Calculated properties

crystal & system & method & remark & share of the named motion in the band [%] \\
\hline
Q³ α-cristobalite SiO2(101) surface (4.9 SiOH nm⁻²) & band of the rock of OH2 bonded to La (mixed with the wag of OH2 bonded to La; one mode per cell) at the reacting site before the step La-O-H* + HfCl4 → La-O-HfCl3* + HCl (earlier: LaCp3 binds at O-H and loses Cp as CpH, then H2O replaces the grafted group's Cp with OH, releasing CpH (twice)), 1.6 nm² supercell & r2SCAN+rVV10 & other bonds also changed, which the equation doesn't show; less sure, as it couples to atoms that were held & 42 \\
β-Si3N4(0001) (NH2: 6.0 nm⁻², NH: 6.0 nm⁻²) & band of the Si-N stretch of NH2 bonded to Hf and Si (the lower in wavenumber of 2 such; one mode per cell) at the reacting site after the step N-H* + HfBr4 → N-HfBr3* + HBr, 1.5 nm² supercell & r2SCAN+rVV10 & the product may have lower forms; less sure, as it couples to atoms that were held & 77 \\
hydroxylated α-Al2O3(0001) with a bridging OH density of 15.3 nm⁻² & band of the torsion of CH3 bonded to Si (mixed with the skeletal bend at OH bonded to two Al; skeletal bend at Al bonded to six O; 4 modes per cell) at the reacting site before the step O-SiMe3* + Al2Me6 → O-Al2Me5* + SiMe4 (earlier: SiMe3(NMe2) binds at O-H and loses NMe2 as HNMe2), 1.4 nm² supercell & r2SCAN+rVV10 & less sure, as it couples to atoms that were held & 47 \\
amorphous HfO2 surface with 6.7 OH groups per nm² & band of the torsion of OH bonded to Hf (mixed with the antisymmetric Hf-O stretch of OH bonded to two Hf; the lower in wavenumber of 2 such; one mode per cell), 1.2 nm² supercell & r2SCAN+rVV10 & one small patch, and a learned potential made the glass; less sure, as it couples to atoms that were held & 45 \\
Si(001)-(2×1):H surface (termination intact outside the sites involved) & band of the antisymmetric deformation of GeH3 bonded to Si (mixed with the antisymmetric deformation of GeH3 bonded to Ge; 2 modes per cell) at the reacting site after the step Ge2H6(g) → GeH3* + GeH3* (at the two atoms of one dimer (bare Si and bare Ge)), 2.4 nm² supercell & r2SCAN+rVV10 & the product may have lower forms & 56 \\
bare Ru(0001) & band of the wag of CH2 bonded to C and three Ru (one mode per cell) at the reacting site before the step ZnEt* → Zn* + Et* (earlier: ZnEt2 dissociates at its bond to Et), 1.0 nm² cell & r2SCAN+rVV10 & - & 71 \\